Calculated properties

compound, space group, case, theory, remark, quadrupole coupling eQVzz/h of ⁶⁹Ga [MHz], net spin on the atom (in its Voronoi cell) [electrons]
β-gallia, C2/m, "N_O-V_Ga pair, charge -1, spin 1/2, on the Ga site with 4 O at a mean 1.84 Å and the O site with 3 Ga at a mean 1.87 Å, about C1 symmetry, nucleus: Ga with 6 O at 1.93 to 2.05 Å, 2.9 Å from the atom with the most spin", r²SCAN on HSE06 geometries, this charge is never the stable one, -6.84, 0.004